Computed values

B4N2PAs (P3m1, #156), +0.75% shear deformation between [11-20] and [0001] | PET-MAD-S 1.6 (machine-learned potential) (remark: without LO-TO splitting) | maximum zone-center phonon frequency (no LO-TO splitting): 1007 1/cm
yttrium aluminum oxide Y6Al2O (Fm-3m, #225) | GGA-PBEsol (remark: without LO-TO splitting) | maximum zone-center phonon frequency (no LO-TO splitting): 385 1/cm
WSTe (R3m) | BEEF-vdW (remark: without LO-TO splitting) | maximum zone-center phonon frequency (no LO-TO splitting): 383 1/cm
rhodium boride Rh2B3 (P6_3/mmc, #194) | GGA-PBEsol (remark: without LO-TO splitting) | maximum zone-center phonon frequency (no LO-TO splitting): 644 1/cm
intermetallic TaPd2 (Immm, #71), -2.25% (100) biaxial strain, out-of-plane dimension fixed | r²SCAN (remark: without LO-TO splitting) | maximum zone-center phonon frequency (no LO-TO splitting): 230 1/cm
strontium bismuth hydride Sr2BiH2 (I4/mmm, #139), cell parameters taken from Sr2BiF2 | GGA-PBEsol (remark: without LO-TO splitting) | maximum zone-center phonon frequency (no LO-TO splitting): 897 1/cm
Cu3Sn (P63/mmc), +1% biaxial strain in the (0001) plane | r²SCAN (remark: without LO-TO splitting) | maximum zone-center phonon frequency (no LO-TO splitting): 225 1/cm
intermetallic NiAl3 (C2/m, #12), +2% axial strain along [100] at fixed cross-section | GGA-PBEsol (remark: without LO-TO splitting) | maximum zone-center phonon frequency (no LO-TO splitting): 387 1/cm